Calculated properties

Task: estimate the r2SCAN+rVV10 result for the reaction RuCp2 → Ru(C5H5)* + C5H5* (dissociative adsorption) on TiN(100) surface, no adsorbates or surface termination groups (slab model with a 1.16 nm² lateral cell) (remark: this method missed its lab check on barriers; a barrierless path may exist; a higher saddle may lie on the way; its electronic state is in doubt; the saddle covers only a later part of the step).
Answer: E_a from the adsorbed state 0.86 eV and maximum uphill energy along the reaction pathway, from any state to any later one 0.86 eV

Task: estimate the LAK on r2SCAN geometries result for an In atom (bonded to 6 O; 3.72 Å from the defect) at interstitial H (charge -1; as H on metal; nearest metals In at 1.9 Å, In at 1.9 Å, Zn at 2.8 Å, Zn at 2.9 Å and In at 3.1 Å) in non-crystalline In-Zn oxide of metal composition In:Zn = 5:1 (remark: such values missed their lab check, which had only other elements; a learned potential made the glass; usually not the lowest form at this charge; includes a lasting rearrangement of the glass).
Answer: ¹¹⁵In NMR quadrupolar coupling parameter C_Q 193 MHz